Computed values

diffusion of Ga along the (101̄2)[12̄10] symmetric tilt GB in hcp Ru by RPBE (remark: the same calculation in r2SCAN missed its lab check) => energy of the segregated solute minus that at its most stable site in bulk Ru -0.56 eV